First-principles data

r²SCAN predicts that InAu [Pnma] (+3.6% uniaxial strain parallel to [100]) has a mean density of states in a window of roughly ±0.2 eV centred on EF of 0.304 states/eV per atom and a uniaxial stress (+ tensile, − compressive) of 0.388 GPa.

LDA gives Ga5Ni2RhRu2 [R-3m] (+1% uniaxial strain parallel to [0001]) a mean density of states in a window of roughly ±0.2 eV centred on EF of 0.410 states/eV per atom, a ΔE vs. the undeformed cell of 0.831 meV atom⁻¹ and a uniaxial stress (+ tensile, − compressive) of 2.169 GPa.

LDA (VWN) predicts that Au7Ru [Fm-3m] has a mean density of states in a window of roughly ±0.2 eV centred on EF of 0.917 states/eV per atom.

BLYP predicts that Cu4PtRh3 [P2/m] (under 8 GPa) has a mean density of states in a window of roughly ±0.2 eV centred on EF of 0.835 states/eV per atom.

optB88-vdW predicts that Ni8W [I4/mmm] (+2.4% [100] uniaxial strain, lateral dimensions fixed) has a mean density of states in a window of roughly ±0.2 eV centred on EF of 1.217 states/eV per atom.

r²SCAN gives Ba2TaO4 [I4/mmm] a mean density of states in a window of roughly ±0.2 eV centred on EF of 0.299 states/eV per atom.

WC gives PdPt7 [Fm-3m] (under 12 GPa) a mean density of states in a window of roughly ±0.2 eV centred on EF of 1.761 states/eV per atom.

LDA gives PtVMoS6 [Cm] (on the lattice of PtVMoSe6) a mean density of states in a window of roughly ±0.2 eV centred on EF of 0.460 states/eV per atom.

r2SCAN+rVV10 gives Ni3Pd3Fe2 [Pmmm] (under biaxial strain of -1% in the (001) plane) a mean density of states in a window of roughly ±0.2 eV centred on EF of 0.601 states/eV per atom, a spin polarization ratio near the Fermi energy of -56.04 %, a largest on-site spin moment of 3.406 Bohr magnetons, an orbital magnetic moment of the most magnetic element of 0.048 Bohr magnetons, a ΔE vs. the undeformed cell of 2.220 meV atom⁻¹ and a half-trace of the in-plane stress tensor (compression negative) of -2.824 GPa.

TM gives Ga4N2AsSb [Pmm2] (remark: doubtful: the cell isn't fully relaxed) a mean density of states in a window of roughly ±0.2 eV centred on EF of 0.187 states/eV per atom.

r2SCAN+rVV10 gives Co2Fe2Mn3 [R3m] (under biaxial strain of -0.5% in the (0001) plane) a mean density of states in a window of roughly ±0.2 eV centred on EF of 1.402 states/eV per atom.

WC gives AlTi7N2 [Fm-3m] a mean density of states in a window of roughly ±0.2 eV centred on EF of 1.019 states/eV per atom.

WC predicts that Ag2CuIn2 [C2/m] (-1.5% biaxial strain in the (010) plane) has a mean density of states in a window of roughly ±0.2 eV centred on EF of 0.288 states/eV per atom.

r²SCAN predicts that TaB [Fm-3m] (on the lattice of TaC) has a mean density of states in a window of roughly ±0.2 eV centred on EF of 0.160 states/eV per atom, a ⟨vF⟩ of 6.932 10⁵ m/s, an arithmetic mean of the Voigt and Reuss shear moduli of 209.3 GPa, an E_Hill of 525.6 GPa, an elastic stiffness coefficient c11 of 796.5 GPa and an elastic stiffness coefficient c12 of 138.9 GPa.

mBEEF gives InNi2CuSb [P3m1] a mean density of states in a window of roughly ±0.2 eV centred on EF of 0.341 states/eV per atom.

HSE12s gives Ga5IrNb [P4/mmm] (under 15 GPa) a mean density of states in a window of roughly ±0.2 eV centred on EF of 0.308 states/eV per atom.

PBEsol predicts that Mn2Cr [Fd-3m] (constrained to the WMn2 lattice) has a mean density of states in a window of roughly ±0.2 eV centred on EF of 1.647 states/eV per atom and a largest on-site spin moment of 0.000 Bohr magnetons.

PBEsol gives NbTaSi3C5 [P3m1] (+1% uniaxial strain parallel to [1-100]) a mean density of states in a window of roughly ±0.2 eV centred on EF of 0.338 states/eV per atom, a ΔE vs. the undeformed cell of 1.222 meV atom⁻¹ and a uniaxial stress (+ tensile, − compressive) of 3.455 GPa.

r²SCAN predicts that GaTi3C [Pm-3m] (under biaxial strain of -3% in the (001) plane) has a mean density of states in a window of roughly ±0.2 eV centred on EF of 0.606 states/eV per atom, a ΔE vs. the undeformed cell of 33.81 meV atom⁻¹ and a half-trace of the in-plane stress tensor (compression negative) of -13.48 GPa.

HSE06 gives AgY4Mg3 [P4/mmm] a mean density of states in a window of roughly ±0.2 eV centred on EF of 0.685 states/eV per atom.

PBEsol predicts that VBaBr6 [R-3] has a mean density of states in a window of roughly ±0.2 eV centred on EF of 0.676 states/eV per atom, a spin polarization ratio near the Fermi energy of 100 % and a largest on-site spin moment of 1.138 Bohr magnetons.

r²SCAN predicts that AuPdHf [I4mm] (constrained to the HfPdCu lattice) has a mean density of states in a window of roughly ±0.2 eV centred on EF of 0.314 states/eV per atom, a ⟨vF⟩ of 6.244 10⁵ m/s, an arithmetic mean of the Voigt and Reuss shear moduli of 84.61 GPa, an E_Hill of 230.3 GPa, an elastic stiffness coefficient c11 of 320.6 GPa and an elastic stiffness coefficient c12 of 276.8 GPa.

r²SCAN predicts that PtMo [Pmma] (+1% uniaxial strain parallel to [100]) has a mean density of states in a window of roughly ±0.2 eV centred on EF of 0.664 states/eV per atom, a ⟨vF⟩ of 4.012 10⁵ m/s, a ΔE vs. the undeformed cell of 2.365 meV atom⁻¹ and a uniaxial stress (+ tensile, − compressive) of 4.925 GPa.

HSE06 gives rock-salt InP [Fm-3m] a mean density of states in a window of roughly ±0.2 eV centred on EF of 0.444 states/eV per atom, a ⟨vF⟩ of 7.715 10⁵ m/s, an arithmetic mean of the Voigt and Reuss shear moduli of 45.29 GPa, an E_Hill of 115.8 GPa, an elastic stiffness coefficient c11 of 164.9 GPa and an elastic stiffness coefficient c12 of 47.89 GPa. Experimentally, InP (zincblende, F-43m) has a shear modulus of 36.5 GPa (isotropic polycrystal average) and a Young's modulus of 93.8 GPa (isotropic polycrystal average).